Simulation summary

PBEsol (partly with r2SCAN force constants) + T-matrix predicts that Pd on Ge's site in zinc-blende GeSi (F-43m) (ordered model, neutral) (remark: not checked against measurements; rough, as its electronic state depends on the k-points; the real, disordered material conducts heat much less well; the force constants are rough) has a lowest resonance frequency of phonon scattering from scattering phase shifts, sharp and broad resonances alike of 1.1 THz.